Simulation summary

AgAl (P3m1), Au substituting for Ag (site 1 of 4), 1 in 16 | PBEsol (remark: doubtful) | substitution energy: -0.18 eV
PbGe (F-43m), Sb substitutional on Ge (SbGe), 1-in-16 replacement | PBE | substitution energy: -0.20 eV